CoCr2Te4, (001) film, about 12 Å thick (on the ordered crystal's own axes), with S for the outermost Te by hybrid DFT (HSE06) -> mean density of states in a window of roughly ±0.2 eV centred on EF 0.228 states/eV per atom, spin polarization near the Fermi level 79.02 %, largest local spin magnetic moment μ_spin 3.386 μB
NiNb2S4Se2, point defect Sb_{S} (next to 3 Nb) in a sheet, sublattice concentration 1/12 by BEEF-vdW -> mean density of states in a window of roughly ±0.4 eV centred on EF 0.289 states/eV per atom
(110) Rh4NiIn5 surface [No. 123], 8.8 Å thick by r2SCAN+rVV10 -> work function φ 4.64 eV
alpha-germanium telluride [No. 160], point defect Ag_{Ge}, sublattice concentration 1/16 by DFT (LDA) -> substitutional energy 0.25 eV
Ta3TiVC5 [No. 160], point defect Hf_{Ta} (site 3 of 3), sublattice concentration 1/12 by TM (remark: doubtful: the cells may differ in a second way, such as a distortion that only some of them made, so their differences needn't come from the stated change) -> mean density of states in a window of roughly ±0.4 eV centred on EF 0.326 states/eV per atom
CaLa4Se5 [No. 87], point defect Cl_{Se} (next to 1 Ca and 5 La), sublattice concentration 1/15 by DFT (PBEsol) -> mean density of states in a window of roughly ±0.4 eV centred on EF 0.540 states/eV per atom
NaGaGeS4 [No. 82] by DFT (r2SCAN) -> length of lattice vector a 6.213 Å, lattice parameter c 8.787 Å
LuAlO3 (LuAP) [No. 74], point defect Ge_{Al}, sublattice concentration 1/8 by DFT (r2SCAN) -> substitutional energy 7.57 eV
AuGa5Te8 [No. 111], point defect Bi_{Te} (next to 1 Au and 2 Ga), dopant: Bi, 3.12% by hybrid DFT (HSE06) (remark: doubtful) -> calculated maximum bandgap in the neighbourhood of the Fermi energy 0.308 eV, calculated highest occupied to lowest unoccupied eigenvalue gap 0.000 eV
ZrTiV2N4 [No. 166] by optB88-vdW (remark: doubtful: it includes the strain energy of another functional's geometry) -> E_form -1.58 eV/atom
V2CrMo3Mn6 [No. 107] by DFT (PBEsol) -> mean density of states in a window of roughly ±0.4 eV centred on EF 1.085 states/eV per atom, formation energy referenced to the P4/mmm phases of VCr2Mn3 and VMo2Mn3 0.331 meV/atom
Nb2W3Mo6 [No. 12] by PET-OMAD-S (machine-learned potential) (remark: without LO-TO splitting) -> highest phonon wavenumber at q = 0 (without LO–TO splitting) 247 cm-1
(10-10) HfZr2Co3 surface [No. 164], 7.7 Å thick by DFT (PBEsol) -> mean density of states in a window of roughly ±0.2 eV centred on EF 0.927 states/eV per atom, largest local spin magnetic moment μ_spin 0.000 μB
In2GaP2Sb [No. 119], point defect Cd_{In}, sublattice concentration 1/10 by hybrid DFT (HSE06) (remark: doubtful: it includes the strain energy of another functional's geometry) -> substitutional energy 0.54 eV
YNi2Ge [No. 194] by DFT (r2SCAN) -> mean density of states in a window of roughly ±0.2 eV centred on EF 0.600 states/eV per atom
(010) InGa3N3As surface [No. 8], 7.0 Å thick by DFT (PBEsol) -> ionization energy 5.17 eV
CaMg2Pt9 [R-3m], neutral Mg vacancy, 36-atom cell by HISS -> mean density of states in a window of roughly ±0.4 eV centred on EF 0.433 states/eV per atom
SnPtSe4 [P-3m1], neutral Pt vacancy, 48-atom cell by HISS -> calculated maximum bandgap in the neighbourhood of the Fermi energy 0.425 eV, calculated highest occupied to lowest unoccupied eigenvalue gap 0.425 eV
(010) Pb3SSe2 surface [No. 15], 6.4 Å thick by DFT (PBEsol) -> E_surf 0.61 J/m2
Ti2AlN [No. 194], point defect F_{N}, sublattice concentration 1/8 by DFT (PBEsol) -> substitutional energy 1.41 eV
W6PtNi [No. 123], point defect Fe_{Ni}, sublattice concentration 1/4 by DFT (PBEsol) -> substitutional energy 0.64 eV
CrMn2Ni [P4/mmm], (110) surface, 8.2 Å film by optB88-vdW (remark: doubtful: it includes the strain energy of another functional's geometry) -> E_surf 2.36 J/m2
MgAgZn2 [No. 139], point defect Au_{Zn}, sublattice concentration 1/16 by DFT (r2SCAN) -> mean density of states in a window of roughly ±0.4 eV centred on EF 0.261 states/eV per atom
GeBiTe3 [No. 162], atomically thin sheet, number of layers: 2 by GW (G0W0@r2SCAN) -> calculated lowest direct band-gap energy E_dir 1.708 eV
(110) AgAl3 surface [No. 129], 6.1 Å thick by EAM (force field) -> E_surf 0.97 J/m2
SrCaSnPbTe4 [No. 10] by hybrid DFT (HSE06) -> length of lattice vector a 7.961 Å, unit-cell edge length b 4.592 Å, lattice parameter c 8.004 Å, ρ 5.796 g cm⁻³, mean nearest-neighbour (NN) spacing 3.227 Å, mean bond length at the Sn site for 6-fold coordination 3.201 Å
kesterite Cu2ZnGeTe4, point defect Na_{Zn}, sublattice concentration 1/4 by hybrid DFT (HSE06) -> calculated maximum bandgap in the neighbourhood of the Fermi energy 0.641 eV, calculated highest occupied to lowest unoccupied eigenvalue gap 0.000 eV
RhSn2 [No. 140] by HISS -> calculated electronic band gap 0.00 eV [expt.: band gap = 0 eV (C16, a metal, no gap)]
Sr2UNiO6 [No. 225] by hybrid DFT (HSE06) (remark: doubtful) -> B0 132 GPa
InAlPSb [No. 156] by DFT (PBEsol) -> mean density of states in a window of roughly ±0.4 eV centred on EF 0.140 states/eV per atom, arithmetic mean of the Voigt and Reuss shear moduli 25.69 GPa, Hill Young's modulus EH 66.87 GPa, elastic stiffness c11 89.03 GPa, elastic stiffness c12 40.37 GPa, elastic stiffness c13 32.18 GPa
La3Ga4Cl [I4/mcm], F substituting for Cl, 1 in 4 by DFT (r2SCAN) -> substitutional energy -1.52 eV
V2MoO6 [No. 136] by DFT (r2SCAN) -> length of lattice vector a 4.663 Å, lattice parameter c 8.308 Å, ρ 5.402 g cm⁻³, mean nearest-neighbour (NN) spacing 1.913 Å, minimum distance between any two atoms 1.881 Å